Task: estimate the SevenNet-l3i5 (machine-learned potential) result for Cd3Be2Te5 (space group R3m).
Answer: volume 31.0 Å³ per atom